Computed values

When an O atom (bonded to 1 In and 2 Zn; 3.25 Å from the defect) at an O vacancy holding one H (charge +1; as H on metal; the missing O was bonded to 2 In and 2 Zn; nearest metals Zn at 1.8 Å, In at 2.2 Å, In at 2.4 Å, Zn at 2.6 Å and Zn at 3.0 Å) in amorphous oxide of In and Zn in the atomic ratio 1:3 is calculated with DFT-r2SCAN (remark: such values missed their lab check; a learned potential made the glass), the nuclear quadrupole coupling constant C_Q of ¹⁷O is 3.40 MHz and the quadrupolar asymmetry parameter ηQ is 0.42.
We ran DFT-r2SCAN on an O atom (bonded to 1 In, 1 Ga and 1 Zn; 1.66 Å from the defect) at interstitial H (charge -1; as a hydroxyl; nearest metals In at 2.6 Å, In at 2.6 Å, Ga at 2.6 Å, In at 3.0 Å and In at 3.1 Å) in amorphous In-Ga-Zn oxide (In:Ga:Zn = 2:1:1) (remark: such values missed their lab check; a learned potential made the glass; it may ionize in a larger cell; metals trap two of the electrons, and in HSE06 such forms are almost never as stable as charge +1; includes a lasting rearrangement of the glass) and found that its nuclear quadrupole coupling constant C_Q of ¹⁷O is 1.54 MHz and its quadrupolar asymmetry parameter ηQ is 0.41.
We ran RPBE-D3//r2SCAN+rVV10 on TiBr4 on Si(100)-(2×1) bearing an OH–H pair on every dimer in the same-side (non-alternating) arrangement along the row (molecularly adsorbed at 0.85 per nm²) (remark: not checked against measurements) and found that its energy of adsorption, negative when adsorption is favorable is -0.71 eV.
We ran LAK on r2SCAN geometries on an O atom (neighbours Ga at 1.91 Å (which has 5 O), Zn at 1.92 Å (4 O), In at 2.06 Å (5 O); 2.33 Å from the defect) at interstitial H (charge 0; as H on metal; nearest metals Zn at 1.7 Å, Zn at 1.8 Å, In at 2.9 Å, In at 3.3 Å and In at 3.5 Å) in a-InGaZnO (In:Ga:Zn = 2:1:2) (remark: a learned potential made the glass; the structure isn't a minimum in HSE06; this form is never the stable one in HSE06) and found that its isotropic component of the ¹⁷O hyperfine tensor is -53.4 MHz, its smallest-magnitude principal value of the ¹⁷O hyperfine tensor is -32.4 MHz, its oxygen-17 principal hyperfine parameter A of intermediate magnitude is -32.9 MHz and its ¹⁷O HFC tensor principal value of greatest magnitude is -94.9 MHz.
When polar orthorhombic (Pca21) ZrO2 with Nd on 12.5% of the cation sites and compensating vacancies on 3.12% of the O sites (stress-free, one quasi-random Zr28Nd4O62 cell) is calculated with DFT-HSE06 (remark: not checked against measurements; the polar phase is strongly distorted), the a-axis lattice parameter is 5.262 angstrom, the lattice constant b is 5.126 angstrom and the lattice parameter c is 5.173 angstrom.
When free-standing GaS monolayer with an Ti adatom is calculated with r2SCAN+rVV10, the equilibrium charge state at midgap is 0.00 e.
When the reaction Ta(NH)Cl3* → Ta(HCl)NCl2* on N-terminated ε-TaN(10-11) is calculated with r2SCAN+rVV10//rev-vdW-DF2 (remark: the same calculation in rev-vdW-DF2 missed its lab check; no saddle, and the path may rise further), the maximum energy along the proposed reaction path, relative to the adsorbed reactant is 1.98 eV.
When a Ga atom (with a share of the trapped electrons; neighbours O at 1.87, 1.91 and 1.95 Å; nearest metal In at 2.63 Å; 1.64 Å from the defect) at an O vacancy holding one H (charge -1; as H on metal; the missing O was bonded to 2 In and 2 Zn; nearest metals Ga at 1.6 Å, In at 1.6 Å, Zn at 2.1 Å, Ga at 3.2 Å and Zn at 3.4 Å) in a-InGaZnO (In:Ga:Zn = 3:1:1) is calculated with LAK on r2SCAN geometries (remark: such values missed their lab check; a learned potential made the glass; it may ionize in a larger cell; metals trap two of the electrons, and in HSE06 such forms are almost never as stable as charge +1), the ⁷¹Ga QCC (C_Q) is -20.7 MHz and the quadrupolar asymmetry parameter ηQ is 0.54.
We ran PBEsol on HSE06 geometries on Mn incorporated on the Ga sublattice in GaN (charge 0, spin 2, about C3v symmetry, nucleus: Ga with 4 N at 1.94 to 1.97 Å, 3.17 Å from the atom with the most spin, mean of 3 alike) and found that its ⁶⁹Ga nuclear quadrupole coupling eQV_zz/h is 7.60 MHz and its N↑ − N↓ in the atom's Voronoi cell is 0.012 electrons.
We ran transition-state theory on optB88-vdW//r2SCAN+rVV10 on the reaction Si2Cl6 → Si(SiCl3)Cl2* + Cl* at a full inhibitor layer of butanethiol (bound by BuSH → C4H9* + S* + ½ H2; 2.7 per nm²), less one molecule per cell, on clean W(110) (cell footprint 1.48 nm², gas pressure set to 10 Pa) (remark: not checked against measurements; the product can fall back, so it assumes a further step that takes 1 s; with estimated vibrations) and found that its log10 of the site-normalised net rate (s⁻¹) at 250 °C, parallel reactions not considered is 4.1, its log10 of the site-normalised net rate (s⁻¹) at 400 °C, parallel reactions not considered is 2.3 and its log10 of the site-normalised net rate (s⁻¹) at 550 °C, parallel reactions not considered is -0.7.
We ran transition-state theory with Eckart tunneling on PW6B95-D3(BJ)//ωB97X-D3(BJ) on the gas-phase reaction Ru(chd)(CO)2 + Si(OH)(NH2)3 → RuH(OSi(NH2)3)(chd)(CO)2 (second reactant: a molecular model of a silanol on nitride; surface modeled: silicon nitride; chd: 1,3-cyclohexadiene) (remark: not checked against measurements; part of the path wasn't followed, so the barrier may be higher) and found that its log10 k at 100 °C (high-pressure limit, k in cm³ molecule⁻¹ s⁻¹) is -28.7, its log10 k at 200 °C (high-pressure limit, k in cm³ molecule⁻¹ s⁻¹) is -26.2, its log10 k at 300 °C (high-pressure limit, k in cm³ molecule⁻¹ s⁻¹) is -24.5 and its log10 k at 400 °C (high-pressure limit, k in cm³ molecule⁻¹ s⁻¹) is -23.2.
We ran r2SCAN ΔSCF on r2SCAN+rVV10 geometries on a C atom (in C7H9Ru; bonded to 3 H and C) of the adsorbed product of the step O-H* + Ru(EtCp)2 → O-Ru(EtCp)* + EtCpH on (0001)-oriented α-Al2O3 with its surface hydroxylated to 15.3 bridging OH per nm² (at a coverage of 0.73/nm²) (remark: not checked against measurements; the product may have lower forms) and found that its core-level C 1s binding-energy shift (relative to C bonded to 3 H and C in gaseous Ru(EtCp)2) is -1.04 eV, its initial-state part of the C 1s shift (relative to C bonded to 3 H and C in gaseous Ru(EtCp)2) is -0.29 eV and its final-state (screening) part of the C 1s shift (relative to C bonded to 3 H and C in gaseous Ru(EtCp)2) is -0.75 eV.
We ran PBE0-D3(BJ)//ωB97X-D3(BJ) on the reaction OsBr2(g) + e⁻ → OsBr⁺(g) + Br⁻(g) + e⁻ (remark: not checked against measurements) and found that its thermochemical onset at 0 K is 8.64 eV.
When the aqueous cleavage of the Zn-O bond of Zn(OH)(H2O)2-OZn(OH)(H2O)2 (a cluster model of an oxide of In, Ga, Zn or Sn, such as IGZO or ITO) by oxalic acid (3 further explicit waters, etchant at 1 mol/L, a path on which the metal first binds the new group) is calculated with ωB97M-V/SMD//B3LYP-D4 (remark: this method missed its lab check; includes the metal's uptake of water; the metal may hold too few waters; forms with a further bridge, which can be much lower, were left out), the electronic energy of the pre-reaction complex with respect to the separated reactants is -160.3 kJ mol⁻¹, the electronic energy of transition state 1 (zinc–oxygen bond formation) referenced to the infinitely separated reactants is -159.2 kJ mol⁻¹, the electronic energy of INT1 (scissile bond intact, new group other than water bound to the metal) relative to the isolated reactants is -173.8 kJ mol⁻¹, the relative electronic energy of TS2 (Zn–O bond forming, separated reactants = 0) is -158.2 kJ mol⁻¹, the electronic energy of the second intermediate (bond intact, new non-water ligand on the metal) relative to separated reactants is -191.1 kJ mol⁻¹ and the ΔE(TS3, Zn–O cleavage) relative to isolated reactants is -155.3 kJ mol⁻¹.
We ran rev-vdW-DF2 on Al(CH3CH(CH2)CH3)Cp adsorbed on Al-terminated Al3Ti(110) (remark: this method missed its lab check; some starts fell apart, so it may be short-lived) and found that its formation energy w.r.t. Al(s) + CH4(g) + H2(g) is 7.00 eV.
When Cl on N's site in GaAl7N8 in Cm (an ordered alloy, on the 4b site with 3 Al + 1 Ga neighbours at a mean 1.90 Å) is calculated with DFT-HSE06, the zero-phonon line for hole capture in charge state +1 is 4.31 eV, the relaxation energy E_rel (hole capture, initial charge +1) is 1.20 eV, the average vibrational quantum for hole capture by a center of charge +1 is 73 meV, the S (Huang–Rhys, lower bound) for h⁺ capture at q = +1 is 16.5, the classical barrier ΔEb for non-radiative hole capture in the +1 charge state is 2.02 eV and the emission peak energy for radiative hole capture in charge state +1 is 3.11 eV.